- RhIrO4 (#65): r²SCAN sizes of spin moments (with spin-orbit coupling, Ir) 0.13 μB
- PuCoAl (#38): r²SCAN sizes of spin moments (with spin-orbit coupling, Pu) 4.31 μB
- RbCmW2O8 (#15): r²SCAN sizes of spin moments (with spin-orbit coupling, Cm) 6.24 μB
- YbPuSi2O7 (#5): r2SCAN+U sizes of spin moments (with spin-orbit coupling, Yb) 0.60 μB, sizes of spin moments (with spin-orbit coupling, Pu) 4.01 μB